NiAl (CsCl prototype), Σ3 (111)[1-10] symmetric tilt grain boundary, Ta on Al site, 1 solute atom per 0.57 nm² / r2SCAN (remark: not checked against measurements) / impurity segregation energy at the most favourable site with respect to a substitutional lattice site in bulk NiAl (negative = exothermic) -0.72 eV